Computed values

Task: estimate the LAK on r²SCAN geometries result for an O atom (bonded to 1 In, 2 Ga and 1 Zn; 3.43 Å from the defect) at interstitial H (charge +1; as a hydroxyl; nearest metals Ga at 2.3 Å, In at 2.6 Å, Ga at 2.8 Å, Ga at 2.8 Å and Ga at 2.9 Å) in a-InGaZnO (In:Ga:Zn = 1:2:1) (remark: such values missed their lab check; a learned potential made the glass).
Answer: ¹⁷O quadrupole coupling C_Q (eQV_zz/h) 2.01 MHz

Task: estimate the LAK on r²SCAN geometries result for an O atom (bonded to 1 In and 2 Ga; to 3 Ga without the defect; 3.79 Å from the defect) at an O vacancy holding one H (charge -1; as H on metal; the missing O was bonded to 1 In, 1 Ga and 2 Zn; nearest metals Zn at 1.9 Å, Zn at 2.0 Å, Ga at 2.2 Å, In at 2.2 Å and Ga at 3.4 Å) in a-InGaZnO (In:Ga:Zn = 1:4:1) (remark: such values missed their lab check; a learned potential made the glass; metals trap two of the electrons, and in HSE06 such forms are almost never as stable as charge +1; includes a lasting rearrangement of the glass).
Answer: ¹⁷O quadrupole coupling C_Q (eQV_zz/h) 5.32 MHz

Q: What does HSE06 on r²SCAN geometries give for an O atom (of a hydroxyl; neighbours Zn at 2.01 Å (which has 4 O), In at 2.17 Å (5 O); H at 0.968 Å; 0.97 Å from the defect) at interstitial H (charge +1; as a hydroxyl; nearest metals Zn at 2.4 Å, In at 2.7 Å, In at 2.8 Å, In at 3.0 Å and In at 3.5 Å) in a-In-Zn-O (cation ratio In:Zn = 5:1) (remark: such values missed their lab check; a learned potential made the glass)?
A: The ¹⁷O quadrupole coupling C_Q (eQV_zz/h) is -5.83 MHz and the electric field gradient asymmetry parameter is 0.52.

Q: What does HSE06 on r²SCAN geometries give for an O atom (of a hydroxyl; neighbours Zn at 2.04 Å (which has 5 O), Zn at 2.06 Å (4 O), In at 2.21 Å (5 O); H at 0.984 Å; 0.98 Å from the defect) at two interstitial H from a split H2 (charge 0; as one H on metal and a hydroxyl; the metals nearest to either H are Zn at 1.7 Å, In at 2.1 Å, Zn at 2.5 Å, Zn at 2.5 Å and In at 2.7 Å) in melt-quenched amorphous InGaZnO4 (quench rate 270 K/ps) (remark: such values missed their lab check; a learned potential made the glass)?
A: The ¹⁷O quadrupole coupling C_Q (eQV_zz/h) is -4.86 MHz and the electric field gradient asymmetry parameter is 0.28.

Task: estimate the HSE06 on r²SCAN geometries result for an O atom (bonded to 4 In; 3.52 Å from the defect) at interstitial H (charge -1; as a hydroxyl; nearest metals Zn at 2.2 Å, In at 2.5 Å, Zn at 2.5 Å, Zn at 2.6 Å and Zn at 2.7 Å) in a-In-Zn-O (cation ratio In:Zn = 1:2) (remark: such values missed their lab check; a learned potential made the glass; it may ionize in a larger cell; metals trap two of the electrons, and in HSE06 such forms are almost never as stable as charge +1; includes a lasting rearrangement of the glass; the sign means little, as η is near 1).
Answer: ¹⁷O quadrupole coupling C_Q (eQV_zz/h) -1.80 MHz

Q: What does r²SCAN with semicore states give for an O atom (bonded to 1 In and 2 Ga at 1.85 to 2.23 Å) in a-In-Ga-O (cation ratio In:Ga = 1:5) (melt-quench model no. 5, without defects) (remark: such values missed their lab check; a learned potential made the glass)?
A: The ¹⁷O quadrupole coupling C_Q (eQV_zz/h) is 4.56 MHz.

Task: estimate the DFT (r2SCAN) result for an O atom (bonded to 4 In; 3.56 Å from the defect) at an O vacancy (charge +2; the missing O was bonded to 3 In and 1 Ga; nearest metals In at 2.1 Å, In at 2.2 Å, In at 2.6 Å, Ga at 2.6 Å and In at 3.6 Å) in a-In-Ga-O (cation ratio In:Ga = 3:1) (remark: such values missed their lab check; a learned potential made the glass).
Answer: ¹⁷O quadrupole coupling C_Q (eQV_zz/h) 2.47 MHz and electric field gradient asymmetry parameter 0.26

Q: What does r²SCAN with semicore states give for an O atom (bonded to 1 In, 1 Ga and 1 Zn at 1.83 to 2.15 Å) (the higher in coupling of 2 such) in a-InGaZnO (In:Ga:Zn = 3:2:1) (melt-quench model no. 7, without defects) (remark: such values missed their lab check; a learned potential made the glass)?
A: The ¹⁷O quadrupole coupling C_Q (eQV_zz/h) is 5.88 MHz.